DFT results

According to rev-vdW-DF2, orthorhombic NaZnVO$_4$ in Cmcm has a calculated minimum direct band gap of 3.227 eV. According to LDA, trigonal HfSSe in P3m1 has a calculated minimum direct band gap of 1.418 eV. At the PBE level, tetragonal LaGe$_2$TaO$_8$ in I$\bar{4}$m2 (on the lattice of LaSi2TaO8) shows a calculated minimum direct band gap of 3.584 eV. According to PBE+D4, trigonal Cd$_2$Zn$_2$S$_3$Se in P3m1 (+1% uniaxial strain along [0001]) has a calculated minimum direct band gap of 1.110 eV. At the LDA level, beta-Zr$_2$N$_2$S (+3% uniaxial strain along [1-100], other dimensions held) shows a calculated minimum direct band gap of 1.514 eV. According to HSE06@PBE, cubic RbSrLaTeO$_6$ in F$\bar{4}$3m (+0.8% biaxial strain in the (111) plane) (remark: doubtful: the cells may differ in a second way, such as a distortion that only some of them made, so their differences needn't come from the stated change) has a calculated minimum direct band gap of 4.855 eV. At the HSE06 level, tetragonal SrWO$_4$ (at 8 GPa) shows a calculated minimum direct band gap of 5.837 eV. At the HSE06+D3(BJ) level, hexagonal SnC in P6$_3$mc (started as P63mc (form 1)) shows a calculated minimum direct band gap of 1.525 eV. At the HSE06@PBE level, antifluorite Li2S in Fm-3m shows a calculated minimum direct band gap of 5.407 eV. According to PBEsol, rhombohedral ScAlO$_3$ in R3c has a calculated minimum direct band gap of 4.814 eV. At the PBE level, CdSeO3 in Pnma shows a calculated minimum direct band gap of 3.491 eV. At the HSE06@PBE level, trigonal In$_2$AlP$_3$ in P3m1 shows a calculated minimum direct band gap of 2.007 eV.